DFT results

formula; space group; theory; remark; result
monoclinic Br8FPu2; No. 12; r2SCAN+rVV10; -; net moment 0.6 μB/atom
orthorhombic RbS3V; No. 36; r2SCAN+rVV10; -; "mean Bader basin volume (Rb) 26.6 Å³; mean Bader basin volume (V) 8.9 Å³; mean Bader basin volume (S) 29.6 Å³"
cubic CaInRh2; No. 225; r²SCAN; -; "states at the Fermi level per eV per atom of its element (Ca 3d) 0.17; states at the Fermi level per eV per atom of its element (Rh 4d) 0.59; states at the Fermi level per eV per atom of its element (In 5s) 0.099; states at the Fermi level per eV per atom of its element (In 5p) 0.26"
trigonal Bi3La2Y; No. 164; r2SCAN+rVV10; -; "electrons per atom (filled shells, La 5d) 2.0; electrons per atom (filled shells, La 4f) 0.2; band centre from the Fermi level (filled shells, La 4f) -1.25 eV; electrons per atom (filled shells, Y 4d) 1.9; electrons per atom (filled shells, Bi 6s) 1.6; band centre from the Fermi level (filled shells, Bi 6s) -10.40 eV"
EuMgSi; Pnma; r²SCAN; metallic, and in good metals electrons carry most of the heat; "bulk over shear modulus 1.36; longitudinal sound speed 4.56 km/s; transverse sound speed 2.78 km/s; mean sound speed 3.07 km/s; Debye temperature 318 K; minimum lattice thermal conductivity 0.68 W/(m K)"
tetragonal FeIr3; No. 139; r²SCAN; -; "permittivity at 633 nm (ε1) -5.3; permittivity at 633 nm (ε2) 43"
Mn2(SO4)(OH)2; C2/c; r2SCAN+U; -; "field gradient Vzz (Mn) -6.27 ×10²¹ V/m²; field gradient's asymmetry (Mn) 0.44; quadrupole coupling size (Mn) 50.1 MHz; highest NQR line (Mn) 14.5 MHz; field gradient Vzz (H) 3.98 ×10²¹ V/m²; field gradient's asymmetry (H) 0.02"
monoclinic Ge2KO6Y; No. 15; r2SCAN shifted to the HSE06 gap; -; "refractive index at 589 nm (at 15° from c) 1.72; refractive index at 589 nm (along b) 1.75; refractive index at 589 nm (at 29° from a) 1.75"
monoclinic Cl8Co2Rh; No. 12; r2SCAN+U+rVV10; -; energy of formation -0.8 eV/atom
triclinic Ge8SSe7; No. 2; r2SCAN+rVV10; -; "electron mass (normal to the ab plane) 0.11 m_e; electron mass (at 30° from the normal to the bc plane) 0.99 m_e; electron mass (at 28° from b) 1.1 m_e"
cubic Nb6SnTe; No. 200; r²SCAN; -; volume 18 Å³/atom
rhombohedral BaBr8Cd3; No. 166; HSE; -; calculated band gap 3.7 eV
cubic Co4GaHf; No. 216; r²SCAN; -; "nearest neighbours (Co–Co) 2.39 Å; nearest neighbours (Co–Ga) 2.81 Å; nearest neighbours (Hf–Co) 2.81 Å"
cubic HfMgPdPt; No. 216; r²SCAN; -; "permittivity at 633 nm (ε1) -6.4; permittivity at 633 nm (ε2) 6.3"
monoclinic FrI6U; No. 5; r2SCAN+U; -; "nearest neighbours (U–I) 2.93 Å; nearest neighbours (Fr–I) 3.92 Å"
Pb2HgS3; C2/m; r2SCAN+rVV10; -; "mean Bader basin volume (Pb) 24.4 Å³; mean Bader basin volume (Hg) 22.5 Å³; mean Bader basin volume (S) 26.4 Å³"